Computed values

When Zn₃CoTe₅ in P3, #143 is calculated with r²SCAN+rVV10, the heat of formation is -0.38 eV per atom.
We ran optB86b-vdW on Tl2Au4Se3 in Pmmn and found that its crystal density is 10.42 g cm⁻³ and its ΔE vs. competing phases is -8 meV/atom.
When CaIr₃ in P3̄m1, #164 is calculated with r2SCAN, the crystal density is 14.86 g cm⁻³, the ΔE vs. competing phases is 63 meV/atom, the atomization energy per atom is 6.21 eV per atom and the N(EF) is 0.82 per eV per atom.
We ran r²SCAN+U+rVV10 on Mn(O2)(SO4)·7H2O in P-1 and found that its maximum local magnetic moment is 2.45 μ_B, its volume magnetization μ0M is 0.00 T and its E(lowest non-FM order) − E(FM) is -54 meV per magnetic atom.
We ran r2SCAN on Ti3B2 in Pmn21 and found that its crystal density is 4.59 g cm⁻³, its ΔE vs. competing phases is 6 meV/atom, its atomization energy per atom is 6.00 eV per atom and its N(EF) is 0.53 per eV per atom.
We ran r²SCAN+rVV10 on Cu2SnPS4F in P212121 and found that its magnetization M is 0.00 μB per atom.
We ran r2SCAN on TiVOsAl in F4̄3m, #216 and found that its maximum local magnetic moment is 1.97 μ_B, its volume magnetization μ0M is 0.48 T, its magnitude of the spin polarization at the Fermi level is 22 % and its E(lowest non-FM order) − E(FM) is 94 meV per magnetic atom.
When tantalum arsenide (TaAs) in I4₁md, #109 is calculated with r2SCAN, the heat of formation is -0.64 eV per atom.
When CoCu in P6̄m2, #187 is calculated with r2SCAN, the maximum local magnetic moment is 1.93 μ_B, the volume magnetization μ0M is 0.92 T, the magnitude of the spin polarization at the Fermi level is 42 % and the E(lowest non-FM order) − E(FM) is 50 meV per magnetic atom.
When the (101̄3) surface of La₂MoO₆ in P3̄c1, #165 is calculated with r2SCAN (remark: perhaps lowered by a distortion), the surface formation energy is 0.67 J m-2.
We ran r2SCAN on Nb₃CrMn₂AlSi₂ in Amm2, #38 and found that its bulk modulus is 155 GPa.
When TiCu₃Au₂ in Cmcm, #63 is calculated with r2SCAN, the magnetization M is 0.00 μB per atom.
We ran r²SCAN, Reuss's bound at 300 K on MgBe₃TiB₃P₃O₁₈ in P6̄c2, #188 and found that its r2SCAN-calculated K_Reuss at 300 K is 182.7 GPa.
When L21 ScNi₂Al is calculated with r2SCAN, the crystal density is 5.81 g cm⁻³, the ΔE vs. competing phases is -2 meV/atom, the atomization energy per atom is 4.84 eV per atom and the N(EF) is 0.54 per eV per atom.
When MnPd₅ in P6/mmm, #191 is calculated with r2SCAN, the shear modulus μ is 48 GPa and the elastic modulus is 129 GPa.
When Na₃ZnMn₂FeSc₃O₁₀ in Cm, #8 is calculated with r2SCAN, the shear modulus μ is 50 GPa and the elastic modulus is 132 GPa.
When W₂FePd in Cmme, #67 is calculated with r2SCAN, the crystal density is 14.85 g cm⁻³, the ΔE vs. competing phases is 118 meV/atom, the atomization energy per atom is 6.12 eV per atom and the N(EF) is 0.59 per eV per atom.
When Ge3As2Te6 in R-3m is calculated with vdW-DF3-opt2, the mean atomic volume is 27.2 Å³ per atom.
We ran r2SCAN on CaPt3P2F2 in C2/m and found that its crystal density is 8.69 g cm⁻³, its ΔE vs. competing phases is 211 meV/atom, its atomization energy per atom is 5.18 eV per atom and its N(EF) is 0.17 per eV per atom.
We ran derived from the RPA on the spins' coupling (on r²SCAN+U's orbitals) on Co(H₂PO₂)Cl·H₂O in Pbca, #61 (remark: too small to rank the orders) and found that its RPA stabilisation of the most favourable antiparallel state with respect to the ferromagnet is 3 meV per magnetic atom.
When VBrF₂ in I4₁/amd, #141 is calculated with r²SCAN+U (remark: not an altermagnet), the current spin polarization along the optimal direction is 0.00 %, the maximal altermagnetic spin-splitting energy is 0.00 eV and the average altermagnetic spin splitting is 0.000 eV.
We ran r²SCAN+U on CoPtGa₂O₆ in P1̄, #2 and found that its mean atomic volume is 10.7 Å³ per atom.
When Mn₃AlC in Pm3̄m, #221 (double counting: fixed, bands: r2scan, kelvin: 600) is calculated with r²SCAN+DMFT at 600 K with a fixed double counting, the proportion of states on the magnetic ions at the poorer edge of the DMFT band gap, defined as 0 if the gap is absent or set by a broad band is 0.00 %.
We ran r2SCAN on V₃CrGa₂N₂ in P3m1, #156 and found that its magnetization M is 0.00 μB per atom.